{"formula": "In3Ga3Al4P6As4", "sg": "Cm", "xc": "r2SCAN", "calculated E_g (direct) [eV]": 1.349}
{"formula": "Cu₂AgSbS₄", "sg": "I-42m", "xc": "HSE06", "calculated E_g (direct) [eV]": 0.740}
{"formula": "Au₂PbBaAs₂", "sg": "P-3m1", "case": "+0.8% biaxial strain in the (11-20) plane", "xc": "r2SCAN", "V/N [Å3/atom]": 25.7}
{"formula": "Pb3Hg2S5", "sg": "I4/mmm", "xc": "MACE-MPA-0 (machine-learned potential)", "remark": "without LO-TO splitting", "top zone-centre optical mode [cm-1]": 271}
{"formula": "Al₂CuPSe₂", "sg": "I-4m2", "xc": "HSE12", "calculated E_g (direct) [eV]": 2.445}
{"formula": "SnHfTe₄", "sg": "P-3m1", "case": "at 4 GPa", "xc": "HSE06+D3(BJ)", "calculated band gap [eV]": 0.00}
{"formula": "AuNi₃", "sg": "P6₃/mmc", "xc": "r2SCAN", "net magnetization [μB/atom]": 0.51, "measured": "Ni0.75Au0.25 (alloy, Fm-3m): saturation moment per atom 0.32 μB (quenched solid solution, from saturation magnetisation extrapolated to 0 K)"}
{"formula": "beta-oxygen", "xc": "HSE06+D3", "calculated band gap [eV]": 4.27}
{"formula": "SnPb₃S₄", "sg": "C2/c", "case": "-1.5% uniaxial strain along [001]", "xc": "PBEsol", "calculated band gap [eV]": 0.00}
{"formula": "LaY3Ag2", "sg": "P4/mmm", "case": "+3.6% uniaxial strain along [110], other dimensions held", "xc": "BEEF-vdW", "density of states within about 0.2 eV of the Fermi energy [states/eV per atom]": 1.299, "strain energy [meV per atom]": 8.325, "uniaxial stress (tension positive) [GPa]": 2.586}
{"formula": "ordered In₀.₂₅Sc₀.₇₅N", "sg": "Imm2", "xc": "PBEsol", "orientationally averaged effective hole mass (harmonic average) [m_e]": 0.460, "G_Hill [GPa]": 64.12, "polycrystalline Young's modulus (Hill) [GPa]": 170.2, "ν_VRH": 0.328, "longitudinal wave velocity of the polycrystalline aggregate [km/s]": 7.304}
{"formula": "CH3N3O2Se", "sg": "P-1", "case": "-0.8% biaxial strain in the (010) plane", "xc": "HISS", "remark": "doubtful", "orientationally averaged effective hole mass (harmonic average) [m_e]": 3.480}